First-principles data

According to SG4, BeCu2I4 in I-42m has an electron effective mass of 0.23 electron masses.
According to HSE06, Li3PS4 in I-42m (remark: doubtful) has an electron effective mass of 0.56 electron masses.